Calculated properties

PBEsol ΔSCF on r2SCAN+rVV10 geometries run on amorphous SiO2 with 4.1 F atoms/nm², Cl atom (in BCl2; bonded to B; one of 2 alike) of reacted BCl3 (split into BCl2 (on O) and Cl (on Si)), 0.69 nm⁻² coverage (remark: not checked against measurements; one small patch, and a learned potential made the glass; the surface is metastable, as it has a lower form; other products may be lower) finished: core-level Cl 2p3/2 binding-energy shift (relative to Cl bonded to B in gaseous BCl3) = -0.61 eV
r2SCAN on r2SCAN+rVV10 geometries run on Ru(0001)-p(2×2)-O (θ = 1/4, hcp sites), surface Ru atom (bonded to O and 9 Ru, and to S of the adsorbate; 1.1 Å below the adsorbate-free surface's top heavy atom) beside intact adsorbed COS, 0.99 nm⁻² coverage (remark: partly dissociated, with a bond stretched by over 18%; at best metastable, as a reacted form is lower) finished: Bader charge of Ru (ground state) = 0.29 e, Bader charge of Ru (with the core hole, counting its charge) = -0.02 e
r2SCAN ΔSCF on r2SCAN+rVV10 geometries run on Mo(110)-(2×1) with 0.5 ML of O in threefold hollow sites, F atom (bonded to Mo, and to Mo of the surface) of intact adsorbed MoF6, 0.89 nm⁻² coverage (remark: its lab check passed, but had no case like this; partly dissociated, with a bond stretched by over 18%; at best metastable, as a reacted form is lower; a bond of the surface opens) finished: core-level F 1s binding energy (from the Fermi level, calibrated to one measured line) = 684.56 eV
HSE06 (partly with r2SCAN force constants) + T-matrix run on 3C-SiC, point defect Ni_i, uncharged (remark: not checked against measurements) finished: resonant phonon-scattering frequency = 4.9 THz